Computed values

At the WC level, ordered EuIn0.5Al1.5 [R-3m] shows a magnetic moment of 2.40 μB/atom. According to PBEsol, Mn2Fe2PdNi3 [P4mm] (+1.5% uniaxial strain along [001], other dimensions held) has a magnetic moment of 1.86 μB/atom. According to mBJ, Ni2O4Si spinel (FM ordering) has a magnetic moment of 0.57 μB/atom. At the PBE+U level, Cr8Fe3MgO16 [P-4m2] shows a magnetic moment of 0.43 μB/atom. At the PBEsol level, AlBiMn4Pd2 [Cm] (remark: not the ground state) shows a magnetic moment of 1.71 μB/atom. According to LDA, FeO [Fm-3m] ((111) in-plane biaxial strain of +2.4%, no out-of-plane cell relaxation) has a magnetic moment of 2.00 μB/atom. According to PBE+D3(BJ), MoReSe8W2 [P3m1] (under biaxial strain of -0.75% in the (10-10) plane) has a magnetic moment of 0.00 μB/atom. According to WC, CoRu [P63/mmc] has a magnetic moment of 0.65 μB/atom. According to PBE, Mn4Ni4P7 [I4/mmm] has a magnetic moment of 0.58 μB/atom. According to SCAN, MoOS [F-43m] (+1.8% shear strain between [001] and [110]) has a magnetic moment of 0.67 μB/atom. At the r²SCAN level, Ag2MnO4Si [Pmn2_1] shows a magnetic moment of 0.62 μB/atom. According to r²SCAN, Cs4Ni2O5 [C2/c] has a magnetic moment of 0.00 μB/atom. According to PBE+U, Ba5Mn5O14 [P-3m1] has a magnetic moment of 0.71 μB/atom. At the PBE level, FePtPdNi [Pmmm] (at 16 GPa) shows a magnetic moment of 1.14 μB/atom. At the r²SCAN level, HfW2VSi4 [Pm] shows a magnetic moment of 0.14 μB/atom. At the PBEsol level, Fe2Ni [I4/mmm] (pressure: 3 GPa) shows a magnetic moment of 1.76 μB/atom. According to PBE, Ga6Mn2Ta3 [Pmmn] has a magnetic moment of 0.39 μB/atom. According to PBEsol, MgMn3Te4 [P-4m2] has a magnetic moment of 0.00 μB/atom. According to PBE, NbO8TaV2 [Pm] (under biaxial strain of +1% in the (001) plane) has a magnetic moment of 0.33 μB/atom. At the LDA level, FeO4V [Cmmm] shows a magnetic moment of 0.26 μB/atom. At the PBEsol level, CuNi [P-6m2] (pressure: 7.5 GPa) (remark: doubtful) shows a magnetic moment of 0.00 μB/atom. According to PBEsol, FeSe [P6_3/mmc] has a magnetic moment of 0.89 μB/atom. At the PBEsol level, K2AgFeF6 [Fm-3m] (on the lattice of K2AgTlF6) shows a magnetic moment of 0.50 μB/atom. At the PBEsol level, layered Li2MnO3 (under uniaxial strain of +1.5% in the [100] direction) (remark: not the ground state) shows a magnetic moment of 0.50 μB/atom.